Simulation summary

Task: estimate the r2SCAN+rVV10 result for HfCl4 adsorbed on a full inhibitor layer of (dimethylamino)trimethylsilane (bound by SiMe3(NMe2) → SiC5H14N* + ½ H2; 2.0 per nm²) on bare Mo(110) (1.54 nm² cell) (remark: it binds more strongly between the inhibitors).
Answer: shortest distance from the molecule's Hf to an inhibitor's H 3.00 Å, height of the precursor's Hf above the undisturbed layer's top heavy atom 1.6 Å and net Bader charge of the adsorbed molecule -0.05 e

Q: What does r2SCAN+rVV10 give for tetrakis(tert-butoxo)hafnium adsorbed on a full inhibitor layer of pyridine (bound by pyridine → C5H4N* + ½ H2; 4.7 per nm²), less one molecule per cell, on bare Cu(111) surface (1.48 nm² of surface per supercell)?
A: The shortest distance from the molecule's Hf to an inhibitor's H is 3.22 Å, the height of the precursor's Hf above the undisturbed layer's top heavy atom is 3.2 Å and the net Bader charge of the adsorbed molecule is -0.01 e.

Q: What does r2SCAN+rVV10 give for HfI4 adsorbed on a full inhibitor layer of butylphosphonic acid (bound by BuPO3H2 → PC4H10O3* + ½ H2; 5.7 per nm²), less one molecule per cell, on bare Ru(0001) surface (1.57 nm² of surface per supercell) (remark: the reference layer relaxed to a lower form)?
A: The shortest distance from the molecule's Hf to an inhibitor's H is 3.26 Å, the height of the precursor's Hf above the undisturbed layer's top heavy atom is 2.5 Å and the net Bader charge of the adsorbed molecule is -0.08 e.

Task: estimate the r2SCAN+rVV10 result for HfCl4 adsorbed on a full inhibitor layer of 1-hexene (bound by BuCHCH2 → C6H11* + ½ H2; 3.4 per nm²) on bare W(110) (1.48 nm² cell).
Answer: shortest distance from the molecule's Hf to an inhibitor's H 3.26 Å, height of the precursor's Hf above the undisturbed layer's top heavy atom 0.5 Å and net Bader charge of the adsorbed molecule -0.03 e